Calculations on nickel disilicide (space group Fm-3m, No. 225) with PW91 (remark: without LO-TO splitting) yield an ω_max(Γ) of 308 1/cm.